Crystal	Symmetry	Functional	Formation energy [eV/atom]	observed
fluorite-type strontium dichloride	Fm-3m	r2SCAN0	-2.9	formation enthalpy -828.9 kJ/mol (cubic, 298 K)